Simulation summary

r2SCAN+U gives Fr₂RaU₂O₇ [I4/mmm] a nearest neighbours (U–O) of 1.97 Å, a nearest neighbours (Ra–O) of 3.01 Å and a nearest neighbours (Fr–O) of 3.18 Å.